{"formula": "a Si dangling bond (backed by two O and one Si) near the interface of SiO2 on Si0.75Ge0.25(110) strained to Si", "case": "1.4 Å into the amorphous SiO2 from interface 1, total charge -1, reaction: Si-H + H in a bond of the channel → bare Si + H2", "xc": "HISS", "remark": "one path at one site in one model; the bonds that change differ from those named; the products have a lower arrangement; the same calculation in HSE06 missed its lab check", "energy of the final state relative to the neutral dangling bond alone, H2 in the gas and an electron at the conduction edge of Si0.75Ge0.25 [eV]": 0.92}